When removal of one neutral fluorine atom from SiF(OH)3⁺ in vacuum to leave Si(OH)3⁺ is calculated with ωB97M-V//ωB97X-D3(BJ) (remark: not checked against measurements), the dissociation energy (T = 0 K) is 2.27 eV. When the aqueous half-reaction [Fe(OH)2(H2O)4]⁺ + e⁻ ⇌ [Fe(OH)2(H2O)3] + H2O is calculated with ωB97M-V/C-PCM//B3LYP-D4 with no outer waters and a literature proton hydration energy (remark: the same calculation in ωB97M-V/SMD missed its lab check), the E°_red (vs. SHE) is 0.50 V. When thermal ALD of Ru on Ru(10-11) from Ru(tmm)(CO)3, then HCOOH (doses: 10 Pa for 2 s then 100 Pa for 10 s, with 5 s purges, tmm: trimethylenemethane) is calculated with a mean-field microkinetic model on optB88-vdW//rev-vdW-DF2 (worse than guessing on published processes) (remark: this model missed its lab check; the model has no sink for the precursor's carbon, so any that stays limits growth; self-limited growth, with solid C favoured), the net Ru GPC at 300 °C is 1.8 atoms/nm². We ran BEEF-vdW on rescaled rev-vdW-DF2 geometries on a single As-for-Si substitution in the top atomic layer of the Si-terminated (112) facet of tetragonal-phase WSi2 (remark: the same calculation in rev-vdW-DF2 missed its lab check on pure metals) and found that its reaction energy of As-for-Si substitution by AsH3 gas, with 3/2 H2(g) and solid Si as by-products is -1.31 eV and its E_segr from a like site at 4.4 Å depth to this site (negative if exothermic) is -1.43 eV. When a free-standing (110) slab of monoclinic (P21/c) HfO2 with 8 cation layers (with 1 × (3 O replaced by 2 N) on each face per 38 Å² cell) is calculated with LDA on r2SCAN+rVV10 geometries (remark: not checked against measurements), the surface formation energy (mean of both faces, relative to the crystal and free NH3 and H2O at 0 K) is 3.9 J/m^2, the formation energy relative to bulk monoclinic P21/c and gas-phase NH3 and H2O at 0 K is 1138.3 meV per cation, the ΔE_rxn for the bare film reacting with NH3 to release H2O, per 3 O exchanged for 2 N (negative = exothermic) is 5.043 eV and the magnitude of the vacuum-level step across the film is 0.00 eV. When the cyclo[CH2CH2CH2CH2CH2](a) → cyclo[CH2CH2CH2CH2CH](a) + H(a) step on a CoSi2(111) slab with Si termination is calculated with RPBE//rev-vdW-DF2, the energy of the activated complex relative to the reactant in the gas phase is 1.56 eV. When an O atom (bonded to 1 In and 2 Ga; 3.76 Å from the defect) at an O vacancy (charge +2; the missing O was bonded to 1 In, 1 Ga and 1 Zn; nearest metals Zn at 2.0 Å, In at 2.3 Å, Ga at 2.9 Å, Zn at 3.2 Å and Ga at 3.3 Å) in low-density a-InGaZnO4 (ρ = 4.75 g/cm³) is calculated with HSE06 on r2SCAN geometries (remark: such values missed their lab check; a learned potential made the glass), the ¹⁷O quadrupolar coupling constant C_Q is 4.59 MHz. We ran ωB97M-V/C-PCM//B3LYP-D4 on the aqueous oxidation of the Si-Si bond of Si(OH)-Si across the dimer of a nine-atom cage cut from Si(100) and capped with H (a cluster model of silicon) by HO2⁻ (3 further explicit waters, etchant at 1 mol/L, multistep oxidation) (remark: this method missed its lab check) and found that its free energy of the pre-reaction complex with respect to the isolated reactants at 25 °C is -24.3 kJ mol⁻¹, its G(TS1) − G(separated reactants) for Si–O formation at 25 °C is 10.2 kJ mol⁻¹, its ΔG(INT) vs. separated reactants (adduct, 25 °C) is -14.7 kJ mol⁻¹, its Gibbs free energy of TS2 (Si–O formation, Si–Si and O–O cleavage, H transfer) relative to the separated reactants at 25 °C is 3.6 kJ mol⁻¹ and its relative free energy of the product complex (PC) at 25 °C, with the sum of the isolated reactants set to zero is -522.1 kJ mol⁻¹.